First-principles data

When the (001) surface plane of As2MgPd7Sb2 (space group C2/m, monoclinic) (15.0-Å-thick slab) is calculated with v2-sregTM (remark: doubtful), the work function Φ is 4.8 eV.
We ran HSEsol on the (11-20) surface plane of AuNi2Sn4 (space group R-3m, rhombohedral) (6.3-Å-thick slab) and found that its work function Φ is 4.5 eV.
We ran PBEsol on the (010) surface plane of C3Si2W (space group Imm2, orthorhombic) (19.1-Å-thick slab) and found that its work function Φ is 5.3 eV.
When the (100) surface of MgRh2Ni (space group I-4m2) (3.7 Å film) is calculated with r2SCAN, the work function Φ is 4.2 eV.
We ran LDA on the (101) surface plane of MoV (space group P4/nmm, tetragonal) (10.9-Å-thick slab) and found that its work function Φ is 4.4 eV.
We ran PBEsol on the (001) surface plane of In6NiRh5 (space group P2/m, monoclinic) (13.7-Å-thick slab) (remark: doubtful: the k-mesh, or the interpolation on it, may be too coarse) and found that its work function Φ is 4.7 eV.
We ran HSE06 on the (0001) surface plane of AgPt (space group R-3m, rhombohedral) (9.4-Å-thick slab) (remark: doubtful) and found that its work function Φ is 4.5 eV.
When the (001) surface plane of Ga2Os (space group Fddd, orthorhombic) (4.3-Å-thick slab) is calculated with HSE06 (remark: doubtful: the k-mesh, or the interpolation on it, may be too coarse), the work function Φ is 4.7 eV.
When the (110) surface of TaMo8 (space group I4/mmm) (13.3 Å film) is calculated with r2SCAN, the work function Φ is 4.5 eV.
We ran r2SCAN on the (11-20) surface plane of AsPdSr (space group P6_3/mmc, hexagonal) (8.5-Å-thick slab) and found that its work function Φ is 3.7 eV.
We ran mBEEF on the (001) surface of InTeS (space group Cmcm) (14.2 Å film) and found that its work function Φ is 5.1 eV.
We ran HSE06 on the (001) surface plane of Mo8TaW3 (space group Immm, orthorhombic) (9.4-Å-thick slab) and found that its work function Φ is 3.9 eV.
When the (010) surface plane of Ca2GeZn3 (space group Pmc2_1, orthorhombic) (7.7-Å-thick slab) is calculated with vdW-DF2, the work function Φ is 3.2 eV.
When the (010) surface of IrTe5 (space group C2/m) (6.1 Å film) is calculated with PBEsol, the work function Φ is 4.8 eV.
When the (110) surface plane of GaHfSc2 (space group P4/mmm, tetragonal) (9.0-Å-thick slab) is calculated with PBEsol, the work function Φ is 3.7 eV.
When the (11-20) surface of TiCo2P2 (space group P-3m1) (3.6 Å film) is calculated with BEEF-vdW (remark: doubtful), the work function Φ is 4.9 eV.